Simulation summary

CrUF6 (C2/m) by r2SCAN+U => mean electron effective mass 3.00 m_e